Q: What does GGA-PBEsol give for TlHF2 (I4/mcm)?
A: The lowest ω_opt(Γ) (< 0 if imaginary) is 35.84 1/cm.

Q: What does PET-OMat-S (machine-learned potential) give for CsZnInCl6 (P312)?
A: The lowest ω_opt(Γ) (< 0 if imaginary) is 40.95 1/cm.